First-principles data

the sublimation BiI3(s) → BiI3(g), layered structure, space group R-3, 2 formula units per primitive cell by rev-vdW-DF2 (remark: this method missed its lab check on differences between like compounds; this functional's sublimation energies depend on the pseudopotentials) => sublimation energy at 0 K without ZPE 155.7 kJ mol⁻¹, molar enthalpy of sublimation at T = 298 K 150.8 kJ mol⁻¹
Sn_3 supported on hydroxylated α-Al2O3 (0001) with 15.3 bridging OH/nm², putative global minimum, unreacted with the surface by DFT (PBEsol) (remark: the same calculation in r2SCAN+rVV10 missed its lab check) => average adatom–adatom binding energy per atom of the cluster, isolated-adatom reference (positive = attractive) 1.07 eV, energy to remove one atom from the cluster as an isolated adatom 1.33 eV
gaseous TiCl2(OH)⁻, triplet, anion of: dichloro(hydroxo)titanium by ωB97M-V//ωB97X-D3(BJ) (remark: the singlet is spin-contaminated, so the true gap may differ much; a structure keeps a stray imaginary mode) => Eel(S = 0) − Eel(S = 1) 0.21 eV
α-cristobalite SiO2 (101) with silanol number αOH = 4.9 nm⁻² (single silanols), C atom (in C2H6InO3; bonded to 3 H and O) of the adsorbed product of the step O-InMe2* + O3 → O-InMe(OOOMe)* (earlier: InMe3 binds at O-H and loses Me as CH4), surface coverage 0.61 nm⁻² by r2SCAN on r2SCAN+rVV10 geometries (remark: the product may have lower forms) => net Bader charge of the carbon atom in the ground state 0.42 e, Bader charge on core-ionised C, counting the hole's positive charge -0.62 e, Bader electrons gained by the adsorbate upon core-hole creation (overestimates the charge transfer) 0.07
AlCl adsorbed on Al-terminated θ-CuAl2(001) precovered with 15.7 Al per nm², A = 1.46 nm² by rev-vdW-DF2 (remark: this method missed its lab check on clean surfaces; the surface itself rearranges; an adsorbed state may be short-lived) => adsorption energy (negative values indicate binding) -1.85 eV, change in adsorption energy relative to the clean surface (positive = weaker binding) -0.16 eV
amorphous In-Ga-Zn oxide (In:Ga:Zn = 2:1:3), In atom (with a share of the trapped electrons; neighbours O at 2.16, 2.17, 2.23, 2.28 and 2.31 Å; nearest metal Ga at 2.87 Å; 2.14 Å from the defect) at an O vacancy (charge 0; the missing O was bonded to 2 In, 1 Ga and 1 Zn; nearest metals Ga at 1.7 Å, In at 2.1 Å, In at 2.4 Å, Zn at 2.7 Å and Zn at 2.9 Å) by HSE06 on r2SCAN geometries (remark: such values missed their lab check, which had only other elements; a learned potential made the glass; it may ionize in a larger cell) => ¹¹⁵In C_Q 233 MHz, EFG asymmetry parameter η 0.25
KC8 (space group Fddd), r2SCAN structure, axes a < b < c by r2SCAN + Boltzmann transport with a constant mean free path (remark: not checked against measurements) => transverse ordinary magnetoresistance Δρ/ρ0 (three-axis mean, B × mean free path = 100 T·nm) 2.1 %, transverse ordinary magnetoresistance Δρ/ρ0 (three-axis mean, B × mean free path = 1000 T·nm) 62 %, longitudinal orbital magnetoresistance Δρ/ρ at Bℓ = 100 T nm, averaged over three axes 1.2 %, longitudinal orbital magnetoresistance Δρ/ρ at Bℓ = 1000 T nm, averaged over three axes 24 %
N at the Σ7 (21-30)[0001] symmetric tilt grain boundary in hcp Ru, one solute atom per 0.61 nm² by DFT (PBEsol) (remark: only its sign in r2SCAN was checked against measurements; a lower, rearranged form isn't counted; the host has moments that may be an artifact) => change in Griffith work of interfacial separation per solute atom (Rice-Wang, negative if embrittling), solute at the energetically preferred site on either fracture surface -1.07 eV
a Ga dangling bond (backed by two As and one O) near the interface of Al2O3 on cation-terminated In0.5Ga0.5As(001), 0.5 Å into the In0.5Ga0.5As from interface 2, the lower cation-terminated (001) face of In0.5Ga0.5As against Al2O3, total charge 0, reaction: among the atoms of Ga• + HF, a step that breaks In-As, In-F, Al-O and O-H and forms Ga-F, In-H and Al-F by HISS + transition-state theory with a kT/h prefactor (remark: one path at one site in one model; a more direct path may be much lower; the products have a lower arrangement; not checked against measurements) => log10(k_rev/s⁻¹) with zero-point energy correction at 125 °C 9.0, log10(k_rev/s⁻¹) with zero-point energy correction at 400 °C 10.8
α-TeO2 (space group No. 92), tin substitutional on tellurium (Sn_Te), Δμi = 0 for all elements, relative to the elemental phases by HSE06 hybrid DFT (remark: not checked against measurements) => energy of defect formation with the Fermi level at the gap centre -0.41 eV, stable charge state q at midgap EF 0.00 e, formation energy at the VBM for charge state 0 -0.41 eV, formation energy at the VBM for charge state -2 4.29 eV
OSG (SiCOH) with a Si-CH2-Si to Si-O-Si ratio of 1:3 (Si32C16O48H32 cell), reaction Si-O + H2O → Si-OH + H-O of one molecule with one Si-O bond, for cleavage of one 1.63 Å bond selected for a low transition-state energy, where the attacked Si has 4 O neighbors and the departing O has 2 Si neighbors, with an Si–O–Si angle of 134° by r2SCAN+rVV10 (remark: the glass is a bond-switching model) => zero-point energy correction to the pre-reaction complex energy (relative to the free gas and the empty glass) 0.06 eV, ZPE correction to the barrier measured from the separated reactants (free gas and empty glass) -0.01 eV, zero-point vibrational energy correction to the reaction energy (isolated molecule and bare glass as reactants) 0.10 eV
Si3N4 (amorphous, 4.3 NH2 + 4.3 NH per nm²), C atom (bonded to 3 H and Ga; one of 3 alike) of intact adsorbed GaMe3, surface coverage 0.86 nm⁻² by r2SCAN ΔSCF on r2SCAN+rVV10 geometries (remark: not checked against measurements; one small patch, and a learned potential made the glass; the surface is metastable, as it has a lower form) => C 1s BE shift relative to C coordinated to 3 H and one Ga in trimethylgallium (TMG) vapor -2.27 eV, initial-state part of the C 1s shift (relative to C bonded to 3 H and Ga in gaseous GaMe3) -1.02 eV, final-state (screening) part of the C 1s shift (relative to C bonded to 3 H and Ga in gaseous GaMe3) -1.25 eV